At the r2SCAN+rVV10 level, HfCl4 adsorbed on a full inhibitor layer of aniline (bound by aniline → aniline*; 1.3 per nm²) on bare Ir(111) surface (1.59 nm² supercell) shows a shortest distance from the molecule's Cl to the surface's Ir of 2.49 Å, a shortest distance from the molecule's Hf to the surface's Ir of 2.72 Å, a height of the precursor's Hf above the undisturbed layer's top heavy atom of 0.2 Å and a net Bader charge of the adsorbed molecule of -0.28 e.